Al_Ga defect near the Al2O3-on-GaN(0001) interface, depth 0.8 Å in GaN, interface 1 = Ga-polar (0001) GaN meeting Al2O3, 3 N + 1 O nearest neighbours by HSE06 (remark: one site in one model) -> total spin magnetic moment (q = 0) 0.00 Bohr magnetons, shortest bond length of the Al atom, to O, charge state 0 1.849 angstrom, intrinsic atomic orbital charge, Al atom, q = 0 1.16 e
interstitial oxygen near the interface between amorphous Al2O3 and the underlying amorphous SiO2, on the a-Al2O3 side, 2.0 Å from interface 1, bonds to Al: 3 at charge +2, 4 at charge -2 by HSE06 (remark: one site in one model; the defect moves or rebonds away from this site) -> total spin magnetic moment (q = 0) 0.00 Bohr magnetons, shortest bond length of the O atom, to Al, charge state 0 1.736 angstrom, intrinsic atomic orbital charge, O atom, q = 0 -0.90 e
a Si dangling bond (backed by two O and one Si) with added SH near the interface of SiO2 on Si0.75Ge0.25(110) strained to Si, 1.4 Å into the amorphous SiO2 from interface 1 by HSE06 (remark: one site in one model; its depth differs with its charge) -> total spin magnetic moment (q = 0) 0.00 Bohr magnetons
free-standing monolayer h-BN with a four-atom hole (one B and its three neighbours), N = 68 atoms in the sheet's supercell by r2SCAN+rVV10 -> total spin magnetic moment 0.00 Bohr magnetons, radius of the widest straight channel through the sheet (to the nuclei) 2.34 Å, out-of-plane buckling 0.00 Å, largest displacement of an atom as the defect relaxes 0.27 Å
SiO2/GaN(1-100) interface with a nearby nitrogen vacancy, distance into GaN from interface 1: 0.5 Å, first coordination shell of 3 Ga and 1 Si by HSE06 (remark: one site in one model) -> total spin magnetic moment (q = -2) 1 Bohr magnetons, min. Si-Ga distance across vacancy (charge state -2) 2.54 angstrom, largest Hirshfeld atomic magnetic moment, on Ga, in charge state -2 0.35 Bohr magnetons
V_Ga near the Al2O3/In0.5Ga0.5As(110) interface, 1.0 Å into the In0.5Ga0.5As from interface 1, the upper (110) face of In0.5Ga0.5As against Al2O3, site bonded to 3 As + 1 O by HSE06 (remark: one site in one model; the carrier is trapped on other atoms nearby) -> total spin magnetic moment (q = -2) 1 Bohr magnetons, min. O-As distance across vacancy (charge state -2) 3.10 angstrom, largest Hirshfeld atomic magnetic moment, on In, in charge state -2 0.47 Bohr magnetons
C dangling bond (backed by three Si, a C adatom over a second-layer C) with added NH2 near the interface of SiO2 on the polar faces of 4H-SiC, depth 0.4 Å from interface 1 into amorphous SiO2, 4H-SiC Si face (0001) by HSE06 (remark: one site in one model; the passivant also bonds to other atoms; the defect moves or rebonds away from this site) -> total spin magnetic moment (q = +2) 0.00 Bohr magnetons
Cl at an O vacancy near the interface of a HfO2/SiO2 stack on Si(001), a-SiO2 region, 0.1 Å from interface 1 (top face of Si(001) facing SiO2) by HSE06 (remark: one site in one model; the passivant doesn't stay bonded at the defect; its depth differs with its charge) -> total spin magnetic moment (q = -1) 0.00 Bohr magnetons, shortest bond length of the Cl atom, to Hf, charge state -1 2.374 angstrom, intrinsic atomic orbital charge, Cl atom, q = -1 -0.38 e